DFT results

formula	space group	system	method	remark	result	experimental value
monoclinic MgSiO3	C2/m, #12	-	PBEsol	-	bulk modulus B0 137 GPa	MgSiO3 (ilmenite): bulk modulus 212 GPa (isothermal)
tetragonal Sr2PtH4	I4/mmm, #139	(001)-plane biaxial strain: +2%, cell clamped out of plane	SevenNet-l3i5 (machine-learned potential)	-	frequency of the lowest Γ-point optical mode (negative values denote imaginary frequencies) 55.44 cm-1	-
tetragonal Y3RhZn2	P4/mmm, #123	-	PBEsol+U	-	electronic DOS in a window of about ±0.2 eV centered on the Fermi energy 0.740 states/eV per atom	-
hexagonal Ag3AlB8	P6/mmm, #191	-	PBEsol	without LO-TO splitting	highest optical phonon frequency at Γ 812 cm-1	-
cubic LiTaOsSi	F-43m, #216	-	r2SCAN	-	directional harmonic mean hole mass ⟨1/mh*⟩⁻¹ 0.492 mₑ	-
tetragonal Hf3Ru2Pd	P4/mmm, #123	-	r2SCAN	-	frequency of the lowest Γ-point optical mode (negative values denote imaginary frequencies) 64.08 cm-1	-
triclinic KSnS3	P-1, #2	biaxially strained by -4.5% in the (001) plane	r2SCAN	-	unit-cell edge length a 6.341 Å; unit cell dimension b 6.398 Å; c-axis lattice parameter 7.815 Å; ρ 3.163 g/cm^3; mean distance to the closest neighbouring atom 2.523 Å; shortest S–neighbor distance in the first coordination shell 2.089 Å	-
tetragonal Pt4Cu	I4/mmm, #139	-	r2SCAN	-	frequency of the lowest Γ-point optical mode (negative values denote imaginary frequencies) 57.81 cm-1	-